{"formula": "Al3Rh", "sg": "Pm-3n", "xc": "SCAN", "volume [Å³ per atom]": 14.3}
{"formula": "FeB-type titanium monosilicide", "xc": "r2SCAN-L", "volume [Å³ per atom]": 14.7}